First-principles data

NbCoNiAl (#216), P = 6 GPa by PBEsol => net magnetization 0.17 μB per atom